DFT (PBE) predicts that tetragonal Na4SnS4 (#114) (under uniaxial strain of -1% in the [110] direction) has a hole mass (harmonic mean over directions) of 1.035 m_e, an energy relative to the unstrained cell of 0.322 meV/atom and a uniaxial stress, positive in tension of -0.295 GPa.
DFT (PBEsol) gives orthorhombic HfSnO4 (#26) (remark: doubtful) a hole mass (harmonic mean over directions) of 7.090 m_e.